First-principles data

According to rev-vdW-DF2, the step with initial state cyclo[CCH(O)CHCHCHCH]* and final state CHCHCHCHCCHO* on Ir (211) has a carbon–carbon distance in the transition structure (bond being broken) of 2.05 angstrom, an imaginary frequency of the transition state (magnitude, rigid slab) of 519 1/cm, a Q_ads^TS (Bader, net) of -0.62 e and a ZPE correction to the forward barrier of -0.06 eV.
At the rev-vdW-DF2 level, CCHC* dissociation into CHC* and C* on Ru(101̄1) shows a carbon–carbon distance in the transition structure (bond being broken) of 1.91 angstrom, an imaginary frequency of the transition state (magnitude, rigid slab) of 308 1/cm, a Q_ads^TS (Bader, net) of -1.23 e and a ZPE correction to the forward barrier of -0.04 eV.
According to rev-vdW-DF2, CF₃C(O)₂CHC(CF₃)O* → CHC(CF₃)O* + CF₃C(O)O* on Rh(211) has a carbon–carbon distance in the transition structure (bond being broken) of 1.97 angstrom, an imaginary frequency of the transition state (magnitude, rigid slab) of 391 1/cm, a Q_ads^TS (Bader, net) of -1.24 e and a ZPE correction to the forward barrier of -0.02 eV.